formula	symmetry	theory	result
Bi2 O6 Sc1 Y1	P3m1, #156	PBE	hole effective mass (harmonic mean over directions) 0.565 m0
Ir2 Mo2 Ni1 Si4	P3m1, #156	MS2	density of states within about 0.2 eV of the Fermi energy 0.440 states/eV per atom